Simulation summary

KCoF3 (P4/mmm), at 6 GPa; HSE03; magnetization M 0.00 μB/atom
MnCl2, sheet; GGA-PBEsol; magnetization M 1.67 μB/atom
layered Li2MnO3 (C2/m), -0.8% uniaxial strain along [010]; LDA; magnetization M 0.00 μB/atom
Fe3GaO6 (R3), -0.5% biaxial strain in the (0001) plane; mBJ; magnetization M 0.50 μB/atom